Simulation summary

SnPb2SSeTe (space group Amm2) was studied in r²SCAN+SOC (remark: doubtful: the cell and its end members may not have kept one structure), where its formation energy referenced to the I4mm phases of Pb3SSeTe and Sn3SSeTe equals -4.200 meV atom⁻¹.